First-principles data

| Crystal | Space group | measured | Functional | Formation energy from the elements [eV per atom] |
|---|---|---|---|---|
| Cu1 Ni2 Sn4 | R3̄m, rhombohedral | - | r2SCAN | -0.1 |
| Ca1 Cl6 Cr1 Rb1 | P3̄1c, trigonal | - | r²SCAN+U+rVV10 | -2.0 |
| MnAuF6 | C2/c | - | r²SCAN+U | -1.9 |
| Br6 Li1 Na2 Np1 | R3, rhombohedral | - | r²SCAN+U | -1.8 |
| Nd1 Pt1 Si1 | I4₁md, tetragonal | - | r2SCAN | -1.2 |
| C24H14F12N4O8Rh2 | P-1 | - | r²SCAN+rVV10 | -0.7 |
| Al1 Fr3 H6 | Fm3̄m, cubic | - | r2SCAN | -0.3 |
| Fe4Al3Ge | P4/mmm | - | r2SCAN | -0.1 |
| Mg2 Pd3 Zn2 | Cmmm, orthorhombic | - | r2SCAN | -0.5 |
| ErMnSn2 | Pbam | - | r2SCAN | -0.5 |
| AgIn2F7 | R-3m | - | r2SCAN | -2.4 |
| Hf3Pd2Zn7 | R-3m | - | r2SCAN | -0.3 |
| Ga1 Ir1 Sn1 Sr1 | R3m, rhombohedral | - | r2SCAN | -0.6 |
| Gd3Sb5O12 | I-43m | - | r2SCAN | -2.4 |
| Mg5 Y3 | Cmmm, orthorhombic | - | r2SCAN | -0.1 |
| Ga1 Ir4 Sc2 Si3 | P4̄m2, tetragonal | - | r2SCAN | -1.0 |
| Al2 Mo1 O10 Se2 | Pnma, orthorhombic | - | r2SCAN | -2.0 |
| Pd12 Sn3 Zr1 | P4/mmm, tetragonal | - | r2SCAN | -0.6 |
| Ca4 P6 Rh7 | Im3̄m, cubic | - | r2SCAN | -1.0 |
| Zr3Nb | Cmcm | - | r2SCAN | 0.1 |
| Pt1 Y2 Zn3 | Pmm2, orthorhombic | - | r2SCAN | -0.7 |
| Ca1 O6 Pu1 Ti2 | Pc, monoclinic | - | r²SCAN+U | -3.4 |
| Nb1 Ta1 Ti1 W1 | Cmm2, orthorhombic | - | r2SCAN | 0.0 |
| Ca4 N2 Te1 | Cmcm, orthorhombic | - | r2SCAN | -1.2 |
| In3 La1 Mg1 Ru1 | Pmma, orthorhombic | - | r2SCAN | -0.5 |
| C1 Fe1 Ge1 Mn2 | C2/m, monoclinic | - | r2SCAN | -0.1 |
| Ge1 O1 | P2₁2₁2₁, orthorhombic | Ge1 O1 (phase not stated): formation enthalpy -62.6 kcal/mol (298.15 K, brown form) | r2SCAN | -1.2 |
| Au2 Ca2 In3 Mg1 | Cm, monoclinic | - | r2SCAN | -0.6 |
| Co3 N3 V4 Zr2 | C2/c, monoclinic | - | r2SCAN | -0.9 |
| TiBiSb | Fmmm | - | r2SCAN | -0.3 |
| Mn1 O20 Ru4 Sr10 | I4/mmm, tetragonal | - | r²SCAN+U | -2.5 |
| Mg2Rh4Pt2B | I4/mmm | - | r2SCAN | -0.5 |